{"formula": "a-InGaZnO4 at a low density of 5.53 g/cm³", "case": "Zn atom (bonded to 4 O; 3.44 Å from the defect) at interstitial H (charge -1; as H on metal; nearest metals Zn at 1.7 Å, In at 1.9 Å, Zn at 2.9 Å, In at 2.9 Å and In at 3.4 Å)", "xc": "LAK on r2SCAN geometries", "remark": "such values missed their lab check; a learned potential made the glass; usually not the lowest form at this charge", "C_Q(⁶⁷Zn) [MHz]": 28.5}